HSE predicts that B on C's site next to S on C's site in 4H-SiC [P63mc] (4H polytype, charge 0, spin 1/2, on the hexagonal site of C and the quasi-cubic site of C, about C1 symmetry, nucleus: Si with 4 C at 1.88 to 1.90 Å, 2.73 Å from the atom with the most spin) (remark: probably depends on the cell's size; the isotropic part lacks core polarization) has a Fermi-contact hyperfine coupling a for silicon-29 of 5.02 MHz and an axial component b of the ²⁹Si hyperfine tensor (A∥ = a + 2b) of -2.31 MHz.

DD-PBE0 on HSE06 geometries gives a complex of a substitutional hafnium impurity at the silicon site and interstitial lithium in α-quartz SiO$_2$ [No. 154] (charge 0, spin 1/2, about C2 symmetry, nucleus: Si with 4 O at 1.60 to 1.63 Å, 3.17 Å from the atom with the most spin, mean of 2 alike) (remark: this charge is never the stable one; the isotropic part lacks core polarization) a Fermi-contact hyperfine coupling a for silicon-29 of 1.00 MHz and an axial component b of the ²⁹Si hyperfine tensor (A∥ = a + 2b) of 0.23 MHz.

HSE predicts that Au on Si's site next to Se on Si's site in diamond cubic Si [Fd-3m] (charge +2, spin 1/2, about Cs symmetry, nucleus: Si with 4 Si at 2.35 to 2.37 Å, 7.82 Å from the atom with the most spin, mean of 2 alike) (remark: the isotropic part lacks core polarization) has a Fermi-contact hyperfine coupling a for silicon-29 of -9.29 MHz and an axial component b of the ²⁹Si hyperfine tensor (A∥ = a + 2b) of -2.67 MHz.